Calculations on ordered In₀.₅Sc₀.₅N in P6̄m2 with HSE06 yield a total energy with respect to the P3̄m1 configuration with 50% unlike-atom pairs of 24.43 meV/atom.